Computed values

Q: What does GGA-PBEsol give for A15 V3Ir (relaxed using the r2SCAN functional)?
A: The ρ₀ × λ, isotropic constant electron mean free path is 12.5 ×10⁻¹⁶ Ω m².

Q: What does GGA-PBEsol give for A15 V3Sb (Pm-3n) (r2SCAN structure)?
A: The ρ₀ × λ, isotropic constant electron mean free path is 26.6 ×10⁻¹⁶ Ω m².

Q: What does HSE06 give for SrTl2 (No. 194) (relaxed using the r2SCAN functional)?
A: The ρ₀λ product along a (constant mean free path approximation) is 44.2 ×10⁻¹⁶ Ω m², the resistivity–mean free path product for transport along c, constant-λ approximation is 47.3 ×10⁻¹⁶ Ω m² and the resistivity-mean free path product ρλ in the constant-λ approximation (from the orientationally averaged conductivity) is 45.2 ×10⁻¹⁶ Ω m².

Q: What does LAK give for Ca3Pd2 (No. 148) (relaxed using the r2SCAN functional)?
A: The ρ₀λ product along a (constant mean free path approximation) is 34.7 ×10⁻¹⁶ Ω m², the resistivity–mean free path product for transport along c, constant-λ approximation is 25.8 ×10⁻¹⁶ Ω m² and the resistivity-mean free path product ρλ in the constant-λ approximation (from the orientationally averaged conductivity) is 31.1 ×10⁻¹⁶ Ω m².

Task: estimate the GGA-PBEsol result for MgCu2 (Fd-3m) (r2SCAN structure).
Answer: ρ₀ × λ, isotropic constant electron mean free path 8.15 ×10⁻¹⁶ Ω m²

Q: What does r²SCAN+SOC give for LaNiPO (No. 129) (relaxed using the r2SCAN functional)?
A: The ρ₀λ product along a (constant mean free path approximation) is 11.5 ×10⁻¹⁶ Ω m², the resistivity–mean free path product for transport along c, constant-λ approximation is 1720 ×10⁻¹⁶ Ω m² and the resistivity-mean free path product ρλ in the constant-λ approximation (from the orientationally averaged conductivity) is 17.2 ×10⁻¹⁶ Ω m².

Q: What does HSE06 give for 1T-NiTe2 (P-3m1) (r2SCAN structure) (remark: without dispersion, so weakly bound layers or chains may lie too far apart)?
A: The ρ₀λ product along a (constant mean free path approximation) is 16.0 ×10⁻¹⁶ Ω m², the resistivity–mean free path product for transport along c, constant-λ approximation is 16.0 ×10⁻¹⁶ Ω m² and the resistivity-mean free path product ρλ in the constant-λ approximation (from the orientationally averaged conductivity) is 16.0 ×10⁻¹⁶ Ω m².

Q: What does RPBE give for Cu3Au-type HfIr3 (remark: not checked against measurements)?
A: The ρ₀ × λ, isotropic constant electron mean free path is 8.24 ×10⁻¹⁶ Ω m².

Task: estimate the r²SCAN result for ScAgSn (No. 189) (relaxed using the r2SCAN functional).
Answer: ρ₀λ product along a (constant mean free path approximation) 93.8 ×10⁻¹⁶ Ω m², resistivity–mean free path product for transport along c, constant-λ approximation 43.9 ×10⁻¹⁶ Ω m² and resistivity-mean free path product ρλ in the constant-λ approximation (from the orientationally averaged conductivity) 68.0 ×10⁻¹⁶ Ω m²

Q: What does HSE06 give for CsCl-type MgRh (Pm-3m) (remark: not checked against measurements)?
A: The ρ₀ × λ, isotropic constant electron mean free path is 7.85 ×10⁻¹⁶ Ω m².

Task: estimate the r²SCAN result for YPd (No. 63) (after r2SCAN structural relaxation, unit cell with a < c < b).
Answer: ρ₀λ product along a (constant mean free path approximation) 12.2 ×10⁻¹⁶ Ω m², ρ₀λ product along b (constant mean free path approximation) 22.7 ×10⁻¹⁶ Ω m², resistivity–mean free path product for transport along c, constant-λ approximation 8.70 ×10⁻¹⁶ Ω m² and resistivity-mean free path product ρλ in the constant-λ approximation (from the orientationally averaged conductivity) 12.5 ×10⁻¹⁶ Ω m²

Q: What does r²SCAN give for Li2AgSn (No. 216) (remark: not checked against measurements)?
A: The ρ₀ × λ, isotropic constant electron mean free path is 12.2 ×10⁻¹⁶ Ω m².